Computed values

PBEsol run on Pb3CdSTe3 (R3m) (remark: doubtful) finished: static dielectric constant = 113.8